Simulation summary

compound & case & functional & remark & reaction energy without zero-point or thermal corrections [eV] & reaction free energy at 200 °C with each gas at 1 bar [eV] & reaction free energy at 300 °C with each gas at 1 bar [eV] & reaction free energy at 400 °C with each gas at 1 bar [eV] \\
\hline
reaction Ru(Me-amd)2(CO)2(g) + 4 H2O(g) → Ru(s) + 4 HCN(g) + 6 CO(g) + 11 H2(g) & Me-amd: N,N'-dimethylacetamidinate & optB88-vdW//rev-vdW-DF2 & this method missed its lab check, putting depositions too far uphill & 15.50 & 2.36 & 0.20 & -1.97 \\
the reaction MoOCl4(g) + 7 SiHCl3(g) → MoSi2(s) + 4 SiCl4(g) + SiCl3OH(g) + 6 HCl(g) & - & r2SCAN+rVV10//rev-vdW-DF2 & this method missed its lab check, putting depositions too far uphill & -0.18 & -1.62 & -1.92 & -2.22 \\
reaction Pt(CH2CHCH2)2(g) → Pt(s) + 7/4 CH2CCH2(g) + 3/4 CH4(g) & - & optB88-vdW//rev-vdW-DF2 & this method missed its lab check, putting depositions too far uphill & 0.56 & -0.78 & -1.03 & -1.27 \\
reaction HfCpCl3(g) + 3 SiH2Cl2(g) → HfSi(s) + CpH(g) + 2 SiHCl3(g) + 3 HCl(g) & - & optB88-vdW//rev-vdW-DF2 & this method missed its lab check, putting depositions too far uphill & 4.10 & 3.00 & 2.78 & 2.56 \\
net deposition reaction 5 Ti(N(CH$_{3}$)$_{2}$)4(gas) + 12 SiHCl$_{3}$(gas) = Ti$_{5}$Si$_{3}$(solid) + 9 SiCl$_{4}$(gas) + 20 CH$_{3}$NCH$_{2}$(gas) + 16 H$_{2}$(gas) & - & r2SCAN+rVV10//rev-vdW-DF2 & this method missed its lab check, putting depositions too far uphill & 29.75 & 8.62 & 4.97 & 1.28 \\
reaction Cu(P(CH3)3)Cp(g) + 1/3 (CH3)2NNH2(g) → Cu(s) + CpH(g) + P(CH3)3(g) + 1/3 CH3NCH2(g) + 1/6 N2(g) & - & RPBE//rev-vdW-DF2 & this method missed its lab check, putting depositions too far uphill & -0.30 & -1.18 & -1.34 & -1.49 \\
the reaction 5 MoH2Cp2(g) + 3 SiH4(g) → Mo5Si3(s) + 10 CpH(g) + 6 H2(g) & - & optB88-vdW//rev-vdW-DF2 & this method missed its lab check, putting depositions too far uphill & -2.16 & -7.69 & -8.88 & -10.05 \\
reaction 2 NiCp(NO)(g) + 5/2 [AlH(CH3)2]2(g) → Ni2Al3(s) + 2 AlCp(g) + 2 CO(g) + 3/2 H2(g) + N2(g) + 8 CH4(g) & - & r2SCAN+rVV10//rev-vdW-DF2 & this method missed its lab check, putting depositions too far uphill & -5.74 & -11.42 & -12.55 & -13.66 \\
reaction Rh(EtCp)(CO)2(g) → Rh(s) + cyclo[C(CHCH3)CHCHCHCH](g) + 2 CO(g) + 1/2 H2(g) & - & rev-vdW-DF2 & this method missed its lab check, putting depositions too far uphill & 2.54 & 0.55 & 0.19 & -0.17 \\
reaction Ir(CH2CHCHCH2)Cp(g) + 31/10 N2H4(g) → Ir(s) + 31/5 HCN(g) + 3 H2(g) + 14/5 CH4(g) & - & optB88-vdW//rev-vdW-DF2 & this method missed its lab check, putting depositions too far uphill & 1.96 & -4.92 & -6.09 & -7.26 \\
the reaction Ni(iPr-dad)2(g) + 1/3 Si3H8(g) → NiSi(s) + 2 iPr-dad(g) + 4/3 H2(g) & iPr-dad: 1,4-diisopropyl-1,4-diazabutadiene & optB88-vdW//rev-vdW-DF2 & this method missed its lab check, putting depositions too far uphill & -0.14 & -1.77 & -2.08 & -2.39 \\